[Co(C2H7NO)(OH)(H2O)3]⁺(aq), octahedral, quartet, ligand bound by 1 alcohol OH and 1 amine N, protonated at coordinated alcohol O; ligand, in any protonation state: ethanolamine; ωB97M-V/SMD//B3LYP-D4 with no outer waters; Wiberg bond order of the Co–N(amine) bond: 0.21; Wiberg bond order from Co to the ligand's alcohol OH: 0.12; Co–hydroxido Wiberg BO: 0.34; WBI_min(Co–OH2): 0.12; greatest Co–Ow Wiberg index among the water ligands: 0.13
a-InGaZnO4 obtained at a quenching rate of 3 K ps⁻¹, In atom (neighbours O at 2.13, 2.16, 2.16, 2.17, 2.25 and 2.27 Å; nearest metal Zn at 3.00 Å; 2.47 Å from the defect) at interstitial H (charge +1; as a hydroxyl; nearest metals Zn at 2.3 Å, Ga at 2.4 Å, In at 2.5 Å, In at 2.8 Å and Zn at 3.0 Å); r²SCAN ΔSCF (remark: not checked against measurements; a learned potential made the glass; includes a lasting rearrangement of the glass; without the cell's charged background, about 0.2 eV higher per unit of positive charge); In 3d BE shift vs. mean In BE of the defect-free film: -0.16 eV
gas-phase dissociative ionization e⁻ + GeH3(iBu) → GeH3⁺ + iBu + 2 e⁻; B2GP-PLYP-D3(BJ)//ωB97X-D3(BJ) (remark: not checked against measurements); thermodynamic threshold (T = 0 K): 11.10 eV
Pt(111) (clean surface), reaction BuPO3H2 → C4H10O3P* + H* (by C-H scission; BuPO3H2 = butylphosphonic acid), A = 1.07 nm², P = 10 Pa; transition-state theory on optB88-vdW//r²SCAN+rVV10 (remark: r2SCAN+rVV10 missed its lab check on sticking probabilities; assumes that the H is carried off; its electronic state is in doubt; with estimated vibrations); base-10 logarithm of the per-site net rate in s⁻¹ at 150 °C, assuming no competing reactions: 0.7; base-10 logarithm of the per-site net rate in s⁻¹ at 250 °C, assuming no competing reactions: 1.5; base-10 logarithm of the per-site net rate in s⁻¹ at 350 °C, assuming no competing reactions: 0.8; base-10 logarithm of the per-site net rate in s⁻¹ at 450 °C, assuming no competing reactions: 0.4
lead-doped Hf0.5Zr0.5O2 in the polar Pca2_1 phase, Pb on 9.38% of cation sites with compensating V_O on 4.69% of O sites, cell and ions relaxed to zero stress, single Zr15Hf14Pb3O61 SQS cell; r²SCAN+rVV10; effective coordination number of O: 3.2; d_mean(O), bond length: 2.132 angstrom
an adlayer of Cp on Ru(10-15), 1.35 nm² cell; r²SCAN+rVV10//rev-vdW-DF2 (remark: not checked against measurements; a forced packing, past saturation); ΔEf per adsorbate at 5.2 nm^-2 vs. CH4(g) and H2(g), mean: 5.56 eV
a-InGaZnO (In:Ga:Zn = 3:1:2), In atom (bonded to 5 O; 2.87 Å from the defect) at an O vacancy holding one H (charge +1; as H on metal; the missing O was bonded to 2 In and 2 Zn; nearest metals Zn at 1.8 Å, In at 2.1 Å, In at 2.5 Å, Zn at 2.6 Å and In at 3.1 Å); r2SCAN (remark: such values missed their lab check, which had only other elements; a learned potential made the glass); C_Q (e²qQ/h) of ¹¹⁵In: -319 MHz; asymmetry parameter η of the electric field gradient tensor: 0.26
hydrogenated amorphous silicon nitride (SiN:H) with 20% H (modelled as Si44N62H26), reaction Si-H + NH3 → Si-NH2 + H2 of one molecule with one Si-H bond, at one 1.48 Å bond picked for a low transition state, with the attacked Si bonded to H at 1.48, N at 1.78, N at 1.81 and N at 1.82 Å, and the leaving H to 1 Si; rev-vdW-DF2 on r²SCAN+rVV10 geometries (remark: not checked against measurements; the glass is a bond-switching model); energy of the pre-reaction complex relative to the gas-phase molecule and the bare glass: -0.64 eV
a-HfO2 functionalized with OH at 6.7 groups/nm², O atom (bonded to O and 2 Hf of the surface) of adsorbed atomic O, surface coverage 0.84 nm⁻²; r²SCAN on r²SCAN+rVV10 geometries (remark: one small patch, and a learned potential made the glass; a bond of the surface opens; less sure, as electrons probably drifted into a level that the hole pulls down); Bader charge on O in the core-hole state, including the charge of the hole: -0.39 e; adsorbate Bader electron gain in the core-hole state (overstates charge transfer): 0.71
3C-silicon carbide, C self-interstitial, 3C polytype, charge +1, spin 1/2, about D2 symmetry, nucleus: Si with 4 C at 1.86 to 1.89 Å, 4.4 Å from the atom with the most spin, mean of 4 alike; PBEsol on HSE06 geometries; Voronoi spin population of the atom: 0.012 electrons
lone titanium adatom on suspended monolayer 1H-TaS2 with one oxygen dopant replacing an S atom of the upper face; r²SCAN+rVV10 on rev-vdW-DF2 geometries (remark: not checked against measurements; noisy, as this method makes the sheet falsely magnetic); energy barrier for penetration through the sheet from above, measured from the landing site: 3.58 eV; penetration barrier from below, relative to the landing site: 3.21 eV
dinickel silicide (Ni2Si) in Pnma, (100) surface plane, outer planes as cut: Ni/Ni/Ni/Si at depths of 0.0/0.4/1.1/1.3 Å, axes: 5.0 × 3.7 × 7.0 Å; r²SCAN+rVV10//rev-vdW-DF2 (remark: not checked against measurements); work function: 4.6 eV; vs expt.: Ni2Si (Pnma): work function 4.94 eV